First-principles data

Q: What does HSE06+SOC give for electron carriers in SrAg2MgF6 in P2_1/c?
A: The Seebeck coefficient at 600 K (doping 1e+18 per cm³) is -499 μV/K, the Seebeck coefficient at 600 K (doping 1e+19 per cm³) is -304 μV/K and the Seebeck coefficient at 600 K (doping 1e+20 per cm³) is -128 μV/K.

Task: estimate the DFT-r2SCAN result for SrZnOTe in P6_3mc.
Answer: mean longitudinal polar phonon 33 meV

Q: What does r2SCAN+rVV10 give for cubic antiperovskite Sr3BiN (remark: without LO-TO splitting)?
A: The highest zone-center phonon frequency is 243 cm-1.

Q: What does DFT-r2SCAN give for RbSr(CO3)F in P-6m2?
A: The electron Frohlich coupling is 4.33, the electron polaron binding is 176 meV, the electron polaron mass is 1.7 m_e, the hole Frohlich coupling is 9.68 and the mean longitudinal polar phonon is 38 meV.